Calculated properties

formula, space group, method, result
Rh₂Pt₈Zn intermetallic, C2/m, r²SCAN, density of states at the Fermi level with spin-orbit coupling 1.28 per eV per atom; E_coh with spin-orbit coupling 4.97 eV per atom
Ca₃Pd₂Au₉ intermetallic, Immm, r²SCAN, density of states at the Fermi level with spin-orbit coupling 0.34 per eV per atom
La₈IrAl₂ intermetallic, C2/m, r²SCAN, density of states at the Fermi level with spin-orbit coupling 0.88 per eV per atom; E_coh with spin-orbit coupling 4.38 eV per atom
SrIn2Sn2, I4/mmm, r²SCAN, density of states at the Fermi level with spin-orbit coupling 0.45 per eV per atom
SrYTe₂ (strontium yttrium telluride), R3̄m, r²SCAN+rVV10, density of states at the Fermi level with spin-orbit coupling 0.44 per eV per atom
SrCa2Pd6Pt3, R-3m, r²SCAN, density of states at the Fermi level with spin-orbit coupling 0.67 per eV per atom
Ca2NiPtP2, Pmc21, r²SCAN, density of states at the Fermi level with spin-orbit coupling 0.10 per eV per atom; E_coh with spin-orbit coupling 4.59 eV per atom
Sr₂PdCu₃Sn₄ intermetallic, P4̄m2, r²SCAN, density of states at the Fermi level with spin-orbit coupling 0.42 per eV per atom
MgAg₆Sn intermetallic, P4/mmm, r²SCAN, density of states at the Fermi level with spin-orbit coupling 0.30 per eV per atom
Tl₂CrPuS₄ (thallium chromium plutonium sulfide), P2/m, r²SCAN, density of states at the Fermi level with spin-orbit coupling 0.20 per eV per atom
YSc₂PtGa₃Ge₂, Amm2, r²SCAN, density of states at the Fermi level with spin-orbit coupling 0.44 per eV per atom
Sr₂CaAuN (strontium calcium gold nitride), P4/mmm, r²SCAN+rVV10, density of states at the Fermi level with spin-orbit coupling 0.44 per eV per atom